According to PBE+U, CaF4Mn (space group I4/mcm) has a highest spin moment of any atom of 4.690 Bohr magnetons.
According to DFT-PBE, ScInAl2N4 (space group P3m1) (-0.75% biaxial strain in the (11-20) plane) has a V/N of 12.8 Å³/atom.
At the DFT-PBEsol level, Mn2ZnS3 (space group Immm) (remark: not the ground state) shows an electronic DOS in a window of about ±0.2 eV centered on the Fermi energy of 0.531 states/eV per atom, a spin polarization near the Fermi level of -18.33 % and a highest spin moment of any atom of 3.762 Bohr magnetons.
At the DFT (LDA) level, Cd2MnTe3 (space group Cm) (+1% uniaxial strain along [010]) shows a highest spin moment of any atom of 4.559 Bohr magnetons.
At the SCAN level, cubic perovskite caesium lead fluoride shows a formation energy per atom of -2.72 eV/atom.
According to DFT-PBEsol, InN4ScY2 (space group R-3m) has a V/N of 13.2 Å³/atom.
At the DFT-PBE level, HfS4W (space group P3m1) (on the lattice of WHfSe4) shows an electronic DOS in a window of about ±0.2 eV centered on the Fermi energy of 0.290 states/eV per atom.
At the DFT-PBEsol level, NiPd2PtSi4 (space group Pm) (+2% uniaxial strain along [100]) shows a V/N of 14.1 Å³/atom.